Computed values

RhTiLiSi (F-43m, #216); r2SCAN; net magnetization: 0.0 Bohr magnetons per atom
Pb8InRbCs4 (R-3m, #166); r²SCAN+rVV10; E_f: -0.3 eV atom⁻¹
Zr2BeP2 (P63/mmc); r2SCAN; average volume per atom: 16 Å3/atom
Na2Li2BaBi2 (R-3m); HSE06+D3; calculated Eg^dir: 1.14 eV; theoretical density: 5.39 g/cm³; energy relative to the most stable decomposition products: 30 meV atom⁻¹